The V<sub>O</sub>–Ge<sub>Y</sub> pair in C-type yttria (charge -2, spin 1/2, on the Y site with 6 O at a mean 2.28 Å, about C1 symmetry, nucleus: O with 1 Ge at 1.93 Å and 3 Y at 2.23 to 2.34 Å, 1.93 Å from the atom with the most spin) was studied in HSE06, where its ¹⁷O Fermi contact term equals -7.52 MHz, its ¹⁷O dipolar hyperfine coupling T (A∥ = a<sub>iso</sub> + 2T) equals -7.94 MHz, its ¹⁷O quadrupolar coupling constant C<sub>Q</sub> equals -4.85 MHz, its asymmetry parameter η equals 0.14, its net spin within the atom's Voronoi cell equals 0.054 electrons and its atomic s spin population ρ<sub>s</sub> (PAW sphere) equals 0.001 electrons.

the cleavage by H<sub>3</sub>PO<sub>4</sub> in water of the Si-O bond linking Si(CH<sub>2</sub>CH<sub>2</sub>CF<sub>3</sub>)(CH<sub>3</sub>)<sub>2</sub> and OSiH<sub>3</sub> in a cluster model of a silylated oxide or low-k film (3 further explicit waters, etchant at 1 mol/L, direct path with no adduct) was studied in r2SCAN-D4/SMD//B3LYP-D4 (remark: this method missed its lab check), where its Gibbs free energy of the reactant complex relative to the separated reactants at 25 °C equals 20.9 kJ/mol, its G(TS) − G(separated reactants) at 25 °C for forming Si-O, breaking Si-O and transferring 3 H equals 103.6 kJ/mol and its Gibbs free energy of the product complex relative to the separated reactants at 25 °C equals 13.8 kJ/mol.